Computed values

## Ru(0001), with a quarter layer of O in hcp hollows (2×2), band of the symmetric C-H stretch of CH3 bonded to In (2 modes per cell) at the reacting site after the step InMe3 → InMe2* + Me*, 1.0 nm² cell
rev-vdW-DF2 results
remark: not checked against measurements; the product may have lower forms
out-of-plane IR intensity per cell: 2.8 km/mol

## ordered Ga<sub>0.75</sub>Al<sub>0.25</sub>P [No. 215], substitutional lithium impurity at the gallium site (Li<sub>Ga</sub>), alloy with an ordered atomic arrangement
r2SCAN with HSE06 band edges results
trap level E<sub>t</sub> − E<sub>v</sub> (2-/-): 0.75 eV
trap depth E<sub>c</sub> − E<sub>t</sub> (2-/-): 1.53 eV

## alpha-quartz SiO2 [P3221], Zr on Si's site next to Zr on Si's site, charge +1, spin 1/2, about C1 symmetry, nucleus: Si with 4 O at 1.60 to 1.62 Å, 3.26 Å from the atom with the most spin
DD-PBE0 on HSE06 geometries results
remark: the isotropic part lacks core polarization
Fermi-contact hyperfine coupling a for silicon-29: 1.37 MHz
²⁹Si anisotropic hyperfine parameter b (with A∥ = a + 2b): -0.45 MHz

## COD overlayer on Ir(100), 1.86 nm² cell, cod: 1,5-cyclooctadiene
optB88-vdW//rev-vdW-DF2 results
remark: not checked against measurements; at best metastable in rev-vdW-DF2
average E<sub>ads</sub> at 2.1 adsorbates/nm², negative for exothermic adsorption: -2.38 eV

## 4H-SiC(11-20) with an adlayer of H, neutral O atom on C's site, 1.07 nm² supercell
HSE06-D3(BJ)//r2SCAN+rVV10 results
remark: r2SCAN+rVV10 missed its lab check; includes a rearrangement of the surface; other bonds change too; the dopant has lost some of that site's bonds
segregation energy to the outermost atomic layer referenced to the fifth, negative if favourable: -1.07 eV
segregation energy from the fifth atomic layer to the second atomic layer (negative if favourable): -0.60 eV

## interstitial Au in amorphous Si<sub>3</sub>N<sub>4</sub>, in charge state +3, E<sub>F</sub> = (E<sub>VBM</sub> + E<sub>CBM</sub>)/2, averaged over the most favourable site per cell
DD-PBE0 on r2SCAN geometries results
remark: not checked against measurements; a learned potential made the glass; charge or spin leaves the guest in some cells; the guest binds to a flaw of the glass in some cells
solution energy relative to a free gold atom: 3.31 eV

## aluminium nitride, germanium-zirconium pair (Ge<sub>Al</sub>–Zr<sub>Al</sub>), ground-state configuration in each charge state
HSE results
remark: not checked against measurements
lowest principal elastic dipole moment at charge 0 (positive sign: defect expands the lattice): 11.8 eV
middle principal value of the elastic dipole tensor P<sub>ij</sub> at q = 0 (positive = expands the crystal): 19.9 eV
P<sub>1</sub> in the 0 charge state (elastic dipole principal values ordered P<sub>1</sub> ≥ P<sub>2</sub> ≥ P<sub>3</sub>, positive for dilatation of the crystal): 27.2 eV

## second intermediate in the aqueous cleavage of the Si-H bond of SiH2(NH2)-H (a cluster model of hydrogen-rich nitride or polysilazane) by OH⁻, 3 further explicit waters, etchant at 1 mol/L, associative path; at this point: adduct
ωB97M-V/SMD//B3LYP-D4 results
Si–H(leaving group) Wiberg bond index: 0.89
central Si atomic charge (IAO): 0.99 e
IAO partial charge of the leaving hydrogen atom: -0.21 e
Wiberg bond index of the newly formed Si–O bond: 0.62

## a-In-Ga-O (cation ratio In:Ga = 1:5), O atom (bonded to 1 In and 2 Ga; 2.78 Å from the defect) at an O vacancy (charge +2; the missing O was bonded to 3 Ga; nearest metals Ga at 1.4 Å, Ga at 2.2 Å, Ga at 2.4 Å, Ga at 3.4 Å and Ga at 3.5 Å)
LAK on r2SCAN geometries results
remark: such values missed their lab check; a learned potential made the glass; the structure isn't a minimum in HSE06; includes a lasting rearrangement of the glass
¹⁷O quadrupole coupling constant (C_Q): -5.09 MHz

## Ta [Im-3m], free-standing 2.96 nm thick (111) film, 31 atomic layers
PBEsol on rescaled r2SCAN geometries results
remark: functionals differ widely on its moments
highest atom-resolved magnetic moment: 0.00 Bohr magnetons

## beta-Ga2O3 [C2/m], Ca on Ga's site next to Cl on O's site, charge +1, spin 1/2, on the O site with 3 Ga at a mean 1.91 Å and the Ga site with 6 O at a mean 2.00 Å, about C1 symmetry, nucleus: Ga with 4 O at 1.81 to 1.91 Å, 1.91 Å from the atom with the most spin
DD-PBE0 on HSE06 geometries results
C<sub>Q</sub>(⁶⁹Ga): 32.1 MHz
Voronoi spin population of the atom: -0.005 electrons

## Ti5Si3 [P63/mcm], C trapped at a vacancy of Si
RPBE on rescaled r2SCAN geometries results
remark: not checked against measurements
log₁₀ c<sub>v</sub> for 50% C trapping at 100 °C (c<sub>v</sub> in vacancies per host atom): -4.4
log₁₀ c<sub>v</sub> for 50% C trapping at 400 °C (c<sub>v</sub> in vacancies per host atom): -3.0
log₁₀ c<sub>v</sub> for 50% C trapping at 800 °C (c<sub>v</sub> in vacancies per host atom): -2.3